HfZrO₄ in Pc, Sr_{Hf}, net spin 2 μB at charge +2 and 1 μB at charge +1 by HISS (remark: the same atoms are lower as another defect; the host also self-traps holes; such barriers missed their lab check, and real ones can be far lower) → classical barrier for hole capture at charge state +1 (configuration-coordinate diagram) 0.02 eV, hole capture barrier from Marcus theory (initial charge state +1) 0.03 eV
monoclinic HfO₂, W_{Hf}–V_{O} pair, on the O site with 3 Hf neighbours at a mean 2.08 Å, net spin 2 μB at charge +2 and 1 μB at charge +1, in a metastable form at charge +2 and +1 by HISS (remark: from an extrapolated curve; such barriers missed their lab check, and real ones can be far lower) → ΔEb for electron capture, q = +2 (classical, from potential energy curves along the configuration coordinate) 0.48 eV
theta-Al₂O₃, V_{Al}, on the Al site with 4 O neighbours at a mean 1.77 Å, net spin 3 μB at charge 0 and 2 μB at charge -1 by DFT-r2SCAN (remark: the spin is unsure; from an extrapolated curve; such barriers missed their lab check, and real ones can be far lower) → classical barrier for hole capture at charge state -1 (configuration-coordinate diagram) 0.05 eV, hole capture barrier from Marcus theory (initial charge state -1) 0.06 eV
AlN, C_{N}–V_{Al} pair, net spin 0 μB at charge +2 and 1 μB at charge +1 by DFT-r2SCAN (remark: it has rearranged away from the named sites; the same atoms are lower as another defect; one charge is never the lowest (negative U); an unsure charge correction; such barriers missed their lab check, and real ones can be far lower) → ΔEb for electron capture, q = +2 (classical, from potential energy curves along the configuration coordinate) 1.59 eV, electron capture barrier from Marcus theory (initial charge state +2) 0.63 eV, classical barrier for hole capture at charge state +1 (configuration-coordinate diagram) 0.55 eV, hole capture barrier from Marcus theory (initial charge state +1) 0.25 eV
bixbyite In₂O₃ in Ia3̄, Ir_{In}, on the In site with 6 O neighbours at a mean 2.18 Å, net spin 1 μB at charge +1 and 0 μB at charge 0 by DD-r2SCAN (remark: the carrier changes its orbital on the way; such barriers missed their lab check, and real ones can be far lower) → ΔEb for electron capture, q = +1 (classical, from potential energy curves along the configuration coordinate) 0.01 eV, electron capture barrier from Marcus theory (initial charge state +1) 0.01 eV
GaP, Mo_{Ga}, net spin 2 μB at charge +1 and 1 μB at charge 0 by DFT-HSE06 (remark: such barriers missed their lab check, and real ones can be far lower) → classical barrier for hole capture at charge state 0 (configuration-coordinate diagram) 2.18 eV, hole capture barrier from Marcus theory (initial charge state 0) 1.93 eV
GaN, O_{N}–Hᵢ pair, net spin 0 μB at charge +2 and 1 μB at charge +1, in a metastable form at charge +2 by HISS (remark: one charge is never the lowest (negative U); the pair isn't bound at some charges; from an extrapolated curve; such barriers missed their lab check, and real ones can be far lower) → ΔEb for electron capture, q = +2 (classical, from potential energy curves along the configuration coordinate) 0.07 eV, electron capture barrier from Marcus theory (initial charge state +2) 0.07 eV, hole capture barrier from Marcus theory (initial charge state +1) 0.88 eV
InGaZnO4 in P2/m, Mg on Zn's site next to interstitial F, with its cations ordered, net spin 2 μB at charge +1 and 1 μB at charge 0, in a metastable form at charge 0 by DD-r2SCAN (remark: the same atoms are lower as another defect; the spin is unsure; from an extrapolated curve; such barriers missed their lab check, and real ones can be far lower) → ΔEb for electron capture, q = +1 (classical, from potential energy curves along the configuration coordinate) 0.48 eV, electron capture barrier from Marcus theory (initial charge state +1) 0.55 eV, classical barrier for hole capture at charge state 0 (configuration-coordinate diagram) 0.01 eV, hole capture barrier from Marcus theory (initial charge state 0) 0.01 eV
Si, C_{Si}–Nᵢ pair, net spin 0 μB at charge +1 and 1 μB at charge 0 by DFT-r2SCAN (remark: the carrier changes its orbital on the way; such barriers missed their lab check, and real ones can be far lower) → classical barrier for hole capture at charge state 0 (configuration-coordinate diagram) 0.00 eV, hole capture barrier from Marcus theory (initial charge state 0) 0.00 eV
4H-SiC in P6₃mc, C_{Si}–Mg_{Si} pair, on the quasi-cubic site of Si and the quasi-cubic site of Si, net spin 1 μB at charge -1 and 0 μB at charge -2 by DFT-HSE06 (remark: from an extrapolated curve; such barriers missed their lab check, and real ones can be far lower) → classical barrier for hole capture at charge state -2 (configuration-coordinate diagram) 0.98 eV
tetragonal SrTiO₃ in I4/mcm, Ag_{Ti}, net spin 0 μB at charge +1 and 1 μB at charge 0 by DD-r2SCAN (remark: the same atoms are lower as another defect; one charge is never the lowest (negative U); the carrier changes its orbital on the way; depends on the cell's size; may include a distortion of the host itself; from an extrapolated curve; such barriers missed their lab check, and real ones can be far lower) → ΔEb for electron capture, q = +1 (classical, from potential energy curves along the configuration coordinate) 0.50 eV
beta-Ga₂O₃, Sb_{Ga}, on the Ga site with 6 O neighbours at a mean 2.00 Å, net spin 0 μB at charge +2 and 1 μB at charge +1 by DD-r2SCAN (remark: one charge is never the lowest (negative U); the host also self-traps holes; such barriers missed their lab check, and real ones can be far lower) → classical barrier for hole capture at charge state +1 (configuration-coordinate diagram) 1.59 eV
hexagonal La₂O₃ in P3̄m1, Co_{La}, net spin 3 μB at charge -1 and 2 μB at charge -2, in a metastable form at charge -2 by DFT-HSE06 (remark: it has rearranged away from the named sites; the carrier changes its orbital on the way; a real capture probably passes through an excited state; one vibration describes it poorly; from an extrapolated curve; such barriers missed their lab check, and real ones can be far lower) → ΔEb for electron capture, q = -1 (classical, from potential energy curves along the configuration coordinate) 0.06 eV, electron capture barrier from Marcus theory (initial charge state -1) 0.04 eV
beta-Si₃N₄ in P6₃/m, Mg_{Si}–Hᵢ pair, net spin 1 μB at charge -2 and 0 μB at charge -3 by DD-r2SCAN (remark: one charge is never the lowest (negative U); it has rearranged away from the named sites; the pair isn't bound at some charges; one vibration describes it poorly; from an extrapolated curve; such barriers missed their lab check, and real ones can be far lower) → classical barrier for hole capture at charge state -3 (configuration-coordinate diagram) 2.20 eV
rutile TiO₂, V_{Ti}, net spin 1 μB at charge -3 and 0 μB at charge -4 by HISS (remark: one charge is never the lowest (negative U); depends on the cell's size; the host also self-traps holes; from an extrapolated curve; such barriers missed their lab check, and real ones can be far lower) → classical barrier for hole capture at charge state -4 (configuration-coordinate diagram) 0.11 eV, hole capture barrier from Marcus theory (initial charge state -4) 0.10 eV
baddeleyite (ZrO₂), Pd_{Zr}, net spin 1 μB at charge -1 and 0 μB at charge -2, in a metastable form at charge -1 by DD-r2SCAN (remark: the carrier changes its orbital on the way; from an extrapolated curve; such barriers missed their lab check, and real ones can be far lower) → ΔEb for electron capture, q = -1 (classical, from potential energy curves along the configuration coordinate) 0.85 eV